DFT results

We ran GGA-PBEsol on Al1 As3 In4 N2 (space group R3m) and found that its ΔE_f is -0.04 eV per atom.
We ran GGA-PBEsol on Br1 Cl6 Cu1 K2 (space group I4/mmm) and found that its ΔE_f is -1.02 eV per atom.
When Ag1 Bi1 Sn2 (space group Cmcm) is calculated with HSE (remark: doubtful: it includes the strain energy of another functional's geometry), the ΔE_f is 0.12 eV per atom.
When B4 La2 Rh5 (space group Fmmm) is calculated with DFT-LDA (remark: doubtful: it includes the strain energy of another functional's geometry), the ΔE_f is -0.69 eV per atom.